| crystal | symmetry | system | functional | remark | result |
|---|---|---|---|---|---|
| magnesium cadmium selenide (MgCd₃Se₄) | P-43m, No. 215 | antisite selenium on the cadmium sublattice, optimal growth conditions for forming the defect | r2SCAN+rVV10 with HSE06 band edges | - | defect formation energy at the valence band maximum (q = +2) 0.79 eV; defect formation energy at the valence band maximum (q = +1) 1.06 eV; defect formation energy at the valence band maximum (q = 0) 1.71 eV; defect formation energy at the valence band maximum (q = -1) 3.47 eV; defect formation energy at the valence band maximum (q = -2) 5.33 eV |
| Na₃SbO₃ | I-43m, No. 217 | antisite sodium on the antimony sublattice | r2SCAN with HSE06 band edges | further charges may be stable | (0/-) thermodynamic transition level above the valence band edge 1.30 eV; (0/-) thermodynamic transition level below the conduction band edge 2.78 eV; (-/2-) thermodynamic transition level above the valence band edge 2.19 eV; (-/2-) thermodynamic transition level below the conduction band edge 1.89 eV |
| α″-Fe₈N | - | (101) face, terminated by half a plane of N over 3 Fe | r2SCAN meta-GGA | - | direction-averaged surface stress (tensile positive) 2.1 N/m |
| BaReH9 | P63/mmc | (11-24) surface, ending in half a plane of H over H, half a plane of H, half a plane of H and BaReH, from the bulk band edges | HSE06 hybrid DFT | - | EA 2.34 eV |
| barium platinum titanium oxide (Ba₄PtTi₂O₁₀) | Cmce, No. 64 | oxygen self-interstitial, optimal growth conditions for forming the defect | r2SCAN with HSE06 band edges | further charges may be stable | defect formation energy at the valence band maximum (q = 0) 1.65 eV; defect formation energy at the valence band maximum (q = -1) 4.01 eV; defect formation energy at the valence band maximum (q = -2) 5.95 eV |
| SnZnCu₂SeS₃ | P1, No. 1 | aluminum substitutional on zinc, optimal growth conditions for forming the defect | r2SCAN with HSE06 band edges | - | E_form (EF at midgap) 0.51 eV |
| lanthanum yttrium arsenide (LaY₃As₄) | Cmmm, No. 65 | (110) face, terminated by half a plane of LaY over 2 As | r2SCAN+rVV10 | - | E_surf 1.79 J m-2 |
| zinc-blende GaAs | F-43m | O on As's site next to interstitial H | HSE06 hybrid DFT | - | total magnetisation (charge state +2) 0 μ_B; total magnetisation (charge state 0) 0 μ_B |
| intermetallic RuZn₃ | I4/mmm, No. 139 | (114) face, terminated by RuZn₃ over RuZn₃ | r2SCAN meta-GGA | - | sphere-integrated magnetic moment of the topmost ruthenium atoms 0.16 μ_B |
| silver magnesium tin sulfide (Ag₂MgSnS₄) | I-4, No. 82 | antimony substitutional on tin | r2SCAN with HSE06 band edges | - | emission FWHM at room temperature for hole capture in charge state 0 0.35 eV |
| SnAg₂Te₂Se | Cmc2₁, No. 36 | vanadium substitutional on tin | r2SCAN+rVV10 with HSE06 band edges | - | unpaired-spin count for q = 0 1; unpaired-spin count for q = -1 2 |
| cotunnite-type CaF₂ | - | scandium substitutional on calcium, optimal growth conditions for forming the defect | r2SCAN with HSE06 band edges | - | defect formation energy at the valence band maximum (q = +1) -6.70 eV; defect formation energy at the valence band maximum (q = 0) 1.15 eV; defect formation energy at the valence band maximum (q = -1) 10.45 eV; defect formation energy at the valence band maximum (q = -2) 20.36 eV; defect formation energy at the valence band maximum (q = -3) 30.45 eV |
| BaPdS2 | Cmcm | interstitial Pd | HSE06 hybrid DFT | further charges may be stable | (2+/0) thermodynamic transition level above the valence band edge 0.47 eV; (2+/0) thermodynamic transition level below the conduction band edge 0.72 eV |
| rubidium telluride (Rb₂Te₃) | Pnma, No. 62 | tellurium vacancy, Wyckoff site 4c, atomic coordinates 0.24, 0.25, 0.78 | DD-RSH-CAM | - | (0/2-) thermodynamic transition level above the valence band edge 1.26 eV; (0/2-) thermodynamic transition level below the conduction band edge 0.37 eV |
| Cu₂HgGe₀.₇₃₃Sn₀.₂₆₇S₄ | I-42m, No. 121 | random alloy | r2SCAN meta-GGA | - | alloy mixing energy E_mix 2.2 meV atom⁻¹; mixing enthalpy interaction parameter 0.089 eV per shared site; theoretical density 5.54 g/cm³; deviation from Vegard's law, (V − V_Vegard)/V_Vegard 0.0 % |
| monoclinic ZrO₂ | - | complex formed by a hydrogen interstitial and a zirconium vacancy | r2SCAN meta-GGA | the host may rearrange around v_Zr–H_i(0) | (0/3-) thermodynamic transition level above the valence band edge 1.00 eV |
| YOF | P2₁/c, No. 14 | neutral fluorine vacancy, F-rich regime | r2SCAN meta-GGA | - | formation energy 6.86 eV |
| Al₂Ga₃P₃S₃ | Pmm2, No. 25 | aluminum vacancy | r2SCAN with HSE06 band edges | - | unpaired-spin count for q = +3 0.00; unpaired-spin count for q = +1 0.00; unpaired-spin count for q = 0 1; unpaired-spin count for q = -1 0.00; unpaired-spin count for q = -2 1; unpaired-spin count for q = -3 0.00 |
| Ca2SeS | R-3m | (10-17) surface, ending in half a plane of Se over Ca | r2SCAN meta-GGA | - | E_surf 0.76 J m-2 |
| strontium gold gallium silicide (Sr₂Au₄GaSi₃) | P-4m2, No. 115 | (112) face, terminated by AuSi over Sr₂Au₂GaSi | r2SCAN meta-GGA | - | direction-averaged surface stress (tensile positive) 0.8 N/m |
| BiNiO₅As | P-1, No. 2 | (100) face, terminated by BiO over O | r2SCAN+U | - | sphere-integrated magnetic moment of the topmost nickel atoms 1.67 μ_B |
| anatase TiO₂ | - | complex formed by a titanium vacancy and a niobium substitutional on titanium | HSE06 hybrid DFT | - | binding energy Eb (n-type limit, EF = Ec, energy released on pairing) 0.57 eV |
| intermetallic Zr₂Ga | I4/mcm, No. 140 | (101) face, terminated by Zr over Ga | r2SCAN meta-GGA | - | Zr surface-atom displacement along the outward normal, referenced to the slab center -0.20 angstrom |
| BiCu3S3 | P212121 | Mg on Cu's site, site 4a at 0.06 0.17 0.6, in the growth that favours it most | r2SCAN with HSE06 band edges | - | defect formation energy at the valence band maximum (q = +1) 0.02 eV; defect formation energy at the valence band maximum (q = -1) 3.00 eV |